Simulation summary

At the r2SCAN meta-GGA level, Al5Ga2InP8 in Pm, No. 6 shows a cell parameter a of 6.410 Å, a lattice constant b of 3.893 Å and a unit-cell parameter c of 13.51 Å.